* rutile TiO2 with 2 Sc for Ti and 1 O vacancy in 8 formula units, lowest arrangement found, (001) film at -2% biaxial strain, space group Imm2, the ideal rutile cell's axes a ≤ b, single domain at 0 K and fixed strain: r²SCAN+rVV10 with PBEsol's Born charges and ε∞ (remark: this method missed its lab check; undoped rutile TiO2 comes out much too soft) average static dielectric constant 37.1, through-thickness static relative permittivity 41.9, static εr (E ∥ a) 34.6, static dielectric constant along b 34.7, static dielectric constant along c 41.9
* Ga2O3 (amorphous), O atom (of a hydroxyl; neighbours Ga at 1.89 Å (which has 5 O), Ga at 1.96 Å (5 O); H at 0.980 Å; 0.98 Å from the defect) at interstitial H (charge -1; as a hydroxyl; nearest metals Ga at 2.4 Å, Ga at 2.4 Å, Ga at 2.5 Å, Ga at 2.8 Å and Ga at 3.2 Å): r²SCAN (remark: such values missed their lab check; a learned potential made the glass; metals trap two of the electrons, and in HSE06 such forms are almost never as stable as charge +1; includes a lasting rearrangement of the glass) ¹⁷O quadrupolar coupling constant C_Q 6.81 MHz, quadrupole asymmetry parameter η 0.51
* In2O3 (amorphous), In atom (bonded to 6 O at 2.03 to 2.35 Å), defect-free, melt-quenched sample 4: r²SCAN (remark: such values missed their lab check, which had only other elements; a learned potential made the glass) nuclear quadrupole interaction constant C_Q(¹¹⁵In) -255 MHz, quadrupole asymmetry parameter η 0.68
* reaction PhEt* → cyclo[C(CHCH3)CHCHCHCHCH]* + H* on Mo(321), PhEt: ethylbenzene: harmonic transition-state theory on optB88-vdW//rev-vdW-DF2 (remark: the same calculation in rev-vdW-DF2 missed its lab check on barriers) log10 of the forward rate coefficient in s⁻¹ at 200 °C 11.9, log10 of the forward rate coefficient in s⁻¹ at 300 °C 12.1, log10 of the forward rate coefficient in s⁻¹ at 400 °C 12.2, 300 °C reverse rate constant per site at unit coverages, log10(k/s⁻¹) 3.1, log10 γ at 300 °C, γ = reaction probability per gas-surface collision 0.0
* N2H4(ads) → NH2NH(ads) + H(ads) on ε-TaN(10-11) (N termination): optB88-vdW//rev-vdW-DF2 (remark: the same calculation in rev-vdW-DF2 missed its lab check) activation barrier relative to the adsorbed reactant 0.53 eV, ETS relative to the gas-phase reactant -1.52 eV
* vapor-phase elimination of atomic Br from RuBr2(CO) to give RuBr(CO): B2GP-PLYP-D3(BJ)//ωB97X-D3(BJ) (remark: not checked against measurements; a ground state's spin is unsure) dissociation energy at 0 K 2.91 eV
* low-density non-crystalline InGaZnO4 (mass density 5.24 g/cm³), Zn atom (bonded to 4 O; 2.10 Å from the defect) at an O vacancy (charge +2; the missing O was bonded to 1 In, 2 Ga and 1 Zn; nearest metals Ga at 1.9 Å, Ga at 2.0 Å, Zn at 2.1 Å, In at 2.5 Å and Zn at 3.7 Å): HSE06 on r²SCAN geometries (remark: such values missed their lab check; a learned potential made the glass; includes a lasting rearrangement of the glass; the sign means little, as η is near 1) zinc-67 quadrupolar coupling C_Q -27.2 MHz
* amorphous gallium-zinc oxide (2:1 Ga:Zn), O atom (bonded to 3 Ga; 3.14 Å from the defect) at interstitial H (charge +1; as a hydroxyl; nearest metals Ga at 2.2 Å, Ga at 2.3 Å, Ga at 2.6 Å, Ga at 2.8 Å and Ga at 3.4 Å): HSE06 on r²SCAN geometries (remark: such values missed their lab check; a learned potential made the glass) ¹⁷O quadrupolar coupling constant C_Q 4.55 MHz
* interstitial F in the subsurface of Al/Ir-terminated IrAl(110), 2.0 F atoms/nm², lowest-energy site 2.15–4.3 Å below the surface: rev-vdW-DF2 (remark: this method missed its lab check on pure metals) fluorine incorporation energy for μ_F = E(HF) − ½ E(H2) (gas-phase references, negative if exothermic) 4.52 eV
* decomposition of surface-bound Ru(C2H5)Cl3 to surface-bound RuCl3 and C2H5 on aluminum-terminated RuAl(100): harmonic transition-state theory on RPBE//rev-vdW-DF2 (remark: a bond is so stretched that an adsorbate may be little more than its pieces) 300 °C reverse rate constant per site at unit coverages, log10(k/s⁻¹) 1.7
* gaseous Nb(NtBu)Br3, name: tribromo(tert-butylimido)niobium: binary-encounter-Bethe (BEB) theory on Hartree-Fock orbitals with an ωB97M-V threshold (remark: not checked against measurements; Hartree-Fock's electronic state may differ from DFT's) total ionization cross section at an incident electron energy of 70 eV 27.1 Å², total ionization cross section at an incident electron energy of 100 eV 26.1 Å², total ionization cross section at an incident electron energy of 200 eV 20.3 Å², total ionization cross section at an incident electron energy of 500 eV 11.8 Å², total ionization cross section at an incident electron energy of 1000 eV 7.09 Å²
* MoOCl4 adsorbed at the fluorinated (0001) face of α-Al2O3, 15.3 bridging F per square nanometre, molecular adsorption, coverage 0.73 nm⁻²: r²SCAN+rVV10 closest-contact distance between adsorbate Mo and surface F atoms not bonded to each other 3.65 Å, largest Δr(Mo–Cl) upon adsorption 0.005 Å, largest Δr(Mo–O) upon adsorption -0.001 Å
* Si, Au_Si center, charge state +1: r²SCAN (remark: rough, as its electronic state depends on the k-points; rough, as an atom is too loosely held to be harmonic; sensitive to a small gap between the defect's levels) k_stretch(Au–Si) for the nearest Si 8.4 eV/Å², Au–Si stretching force constant for the 2nd to 4th nearest Si atoms 4.9 eV/Å²
* baddeleyite-type HfO2, Sc_Hf–C_O, charge +2, at a 3-fold site of O, C1 symmetry, atom: the defect's C, with 2 O, 2 Hf and 1 Sc as neighbours: r²SCAN on-site force constant along the stiffest axis (all other atoms fixed) 34.5 eV/Å², self-force constant along the middle principal axis with the rest of the lattice frozen 22.5 eV/Å², smallest eigenvalue of the on-site force-constant matrix with all other atoms held fixed 10.5 eV/Å²
* ligand-exchange equilibrium [WO2(OH)2(H2O)2] + C2H4O2 ⇌ [WO2(C2H4O2)(OH)2(H2O)] + H2O in water, ligand, in any protonation state: acetate: r²SCAN-D4/SMD//B3LYP-D4 with no outer waters (remark: not checked against measurements, and ωB97M-V/SMD's mean absolute error on binding constants is 8.1 log units) common logarithm of the reaction equilibrium constant at 25 °C 0.8
* a-MoO3 surface (4.1 OH nm⁻²) representing the native oxide of molybdenum, reaction butanal → C4H7O* + H* (as an enolate), 1.46 nm² supercell: r²SCAN+rVV10 (remark: one patch of a glass that a learned potential made) H–O separation at the saddle point for the bond that forms 1.43 Å, O–Mo separation at the saddle point for the bond that forms 1.99 Å, C–H separation at the saddle point for the bond that breaks 1.33 Å, lower limit on the imaginary-mode wavenumber at the TS 1001 1/cm
* gas-phase dissociative electron attachment e⁻ + Se(SiMe3)2 → Se(SiMe3)⁻ + SiMe3: r²SCAN-D4//ωB97X-D3(BJ) (remark: not checked against measurements) thermochemical onset at 0 K 0.99 eV
* chlorine incorporated in place of oxygen in an amorphous oxide of In, Ga and Zn in the atomic ratio 2:1:1, charge -1, as a chloride ion, with two electrons trapped near it, with Cl bonded to In at 2.51 Å, In at 2.61 Å, In at 3.00 Å: r²SCAN (remark: a learned potential made the glass; in a larger cell the conduction band may take its electrons) highest harmonic wavenumber of the defect with the host atoms frozen 254 1/cm, Bader effective charge of that Cl -0.67 e
* SiF3N(CH3)2* → N(CH3)2* + SiF3* step on the Si-terminated IrSi(011) surface, indexed with b < a < c: optB88-vdW//rev-vdW-DF2 (remark: not checked against measurements) ΔE_rxn (species adsorbed separately) -0.76 eV
* gas-phase insertion pathway from GaF3 + SiH2 to Ga(SiH2F)F2: ωB97X-D3(BJ) R_Ga–F (reacting bond in reactant 1) 1.73 Å, Ga–F Mayer bond order in the first reactant (reacting bond) 1.06, Hirshfeld atomic charge on gallium in reactant 1 0.83 e
* anatase-phase TiO2 in which 2 In and 2 Sb replace Ti atoms in a cell of 8 formula units, most stable arrangement identified, P2221 cell fully relaxed at 0 GPa: r²SCAN+rVV10 (remark: not checked against measurements) average bond length at the In sites 2.129 Å, smallest nearest-neighbor distance around In 2.101 Å, effective number of neighbours coordinating indium 6, largest deviation of In from its ideal lattice site 0.03 Å, average bond length at the Ti sites 1.951 Å, smallest nearest-neighbor distance around Ti 1.872 Å
* a single F adatom on bare TiN(100): transition-state theory on RPBE with r²SCAN+rVV10's prefactor (remark: the same calculation in r2SCAN+rVV10 missed its lab check on barriers; the program warned about an electronic state) hopping rate per path in the easiest direction at 25 °C 0.0010 s⁻¹, hopping rate per path in the easiest direction at 100 °C 1.4 s⁻¹, hopping rate per path in the easiest direction at 250 °C 5100 s⁻¹, hopping rate per path in the easiest direction at 400 °C 490000 s⁻¹
* anatase TiO2 with 1 Nd for Ti and 1 Ta for Ti in 8 formula units, lowest arrangement found, stress-free, space group P1: r²SCAN+rVV10 (remark: not checked against measurements; 4f levels left out) calculated E_gap 2.62 eV
* gaseous InMe2(NHMe)⁺, doublet, cation of: dimethyl(methylamido)indium: ωB97X-D3(BJ) net Hirshfeld charge on the In atom 0.77 e, charge per CH3 ligand (Hirshfeld) -0.05 e, Hirshfeld charge on the methylamido ligand 0.33 e, Hirshfeld Nα − Nβ for the In atom 0.03, Hirshfeld spin population per CH3 ligand 0, Hirshfeld spin population on the methylamido ligand 0.97